Calculations on orthorhombic TaNCl<sub>2</sub> [Imm2] with a learned potential, which relaxed it where DFT didn't yield an average atomic volume at the MLIP-relaxed geometry of 20.79 A^3/atom, a ML-potential formation energy at its own relaxed geometry of -0.951 eV per atom and an energy above hull after MLIP-only relaxation of 386 meV/atom.

Calculations on rhombohedral KPbF<sub>3</sub> [R3c] with a learned potential, which relaxed it where DFT didn't yield an average atomic volume at the MLIP-relaxed geometry of 18.80 A^3/atom, a ML-potential formation energy at its own relaxed geometry of -2.561 eV per atom and an energy above hull after MLIP-only relaxation of 14 meV/atom.

With a learned potential, which relaxed it where DFT didn't, we obtain for orthorhombic Ir<sub>2</sub>BeSi [Pmn2<sub>1</sub>] an average atomic volume at the MLIP-relaxed geometry of 12.45 A^3/atom, a ML-potential formation energy at its own relaxed geometry of -0.497 eV per atom and an energy above hull after MLIP-only relaxation of 206 meV/atom.

With the learned potential PET-MAD, at its own relaxed structure and not DFT's, we obtain for orthorhombic W<sub>4</sub>Mo<sub>2</sub>ReOs [Pmmm] an average atomic volume at the MLIP-relaxed geometry of 15.55 A^3/atom, a ML-potential formation energy at its own relaxed geometry of 0.012 eV per atom and an energy above hull after MLIP-only relaxation of 34 meV/atom.